Simulation summary

Compound & Space group & Case & Method & Cell volume per atom [Å³ per atom] \\
\hline
YSeH & P-6m2 & -1.2% uniaxial strain along [11-20] & r2SCAN+rVV10 & 16.4 \\
CuAu-ordered AlInAs$_2$ & No. 115 & (001) plane strained biaxially by -1.2% & PBE & 26.2 \\